First-principles data

formula, space group, system, method, remark, result
(110)-oriented Tm2NiSn6 surface, Cmmm, no spin, r2SCAN+rVV10, -, specific surface energy 1.1 J/m²
(02-21)-oriented Co2CuGe2 surface, P3m1, -, DFT-r2SCAN, -, specific surface energy 1.4 J/m²
Li3Cr2(PO4)2F2, P-1, -, r2SCAN+U, -, maximum magnetic moment on an individual atom 3.14 μ_B; magnetisation μ_0M 0.45 T; magnetic energy difference ΔE = E_other − E_FM (lowest-energy other order) 1 meV per magnetic atom
RbLiCd3S4, Cm, -, r2SCANh, the crystal is unstable, energy release (−ΔE) on reactive uptake of O2 4.97 eV per molecule